DFT results

formula; space group; case; theory; remark; result
FeAs2O6; P-31m, No. 162; -; r2SCAN+U; -; magnetic moment 0.00 Bohr magnetons per atom
CsAsCl4; P21, No. 4; -; HSE06 hybrid DFT; -; calculated minimum direct band gap 3.86 eV
CuAlTeSe; Cc, No. 9; -; HSE06 hybrid DFT; -; calculated band gap 2.22 eV
Ir4Si5; P21/m, No. 11; -; r2SCAN meta-GGA; -; "density ρ 11.58 g cm⁻³; energy above the convex hull of competing phases -4 meV per atom; E_coh per atom 6.48 eV per atom; total density of states (TDOS) at E_F 0.14 per eV per atom"
Mg2Sc3CrS8; R-3m; (12-32) surface; r2SCAN meta-GGA; may be polar; E_surf 0.91 J m⁻²
BaSr2AlO4F; I4/mcm, No. 140; -; r2SCAN meta-GGA; -; calculated band gap 5.18 eV
Fe4CoAl; P3m1, No. 156; double counting: fixed, bands: pbesol, kelvin: 600; PBEsol+DMFT at 600 K with a fixed double counting; -; "magnetic-ion contribution to the states at the poorer edge of the DMFT gap (0 if there is no gap or a wide band sets it) 0.00 %; average long-lived magnetic moment of the Fe atoms from DMFT 1.79 μB"
Sr3(AsO4)2; R-3m, No. 166; -; HSE06 hybrid DFT; -; "calculated minimum direct band gap 6.25 eV; density ρ 4.93 g cm⁻³; energy above the convex hull of competing phases -131 meV per atom"